First-principles data

GaAl₂PAs₂ (100) (Immm, no. 71) (5.4 Å thick film) was studied in r2SCAN, where its DOS within ~0.2 eV of E_F equals 0.409 states/eV per atom. Within WC, NbRhAu (I4mm, no. 107) is found to have a DOS within ~0.2 eV of E_F of 0.634 states/eV per atom and a Fermi velocity averaged over the Fermi surface of 3.497 10⁵ m/s. Within r2SCAN, MgSc₄AgZn₂ (11-20) (R-3m, no. 166) (7.2 Å thick film) is found to have a DOS within ~0.2 eV of E_F of 1.089 states/eV per atom. Mg₂ScPd (F-43m, no. 216) was studied in r2SCAN+rVV10, where its DOS within ~0.2 eV of E_F equals 0.762 states/eV per atom and its Fermi velocity averaged over the Fermi surface equals 3.923 10⁵ m/s.